First-principles data

Calculations on L12 Pt3In [Pm-3m, No. 221] with AM05 yield a lowest zone-centre optic mode frequency (negative when imaginary) of 105.5 1/cm.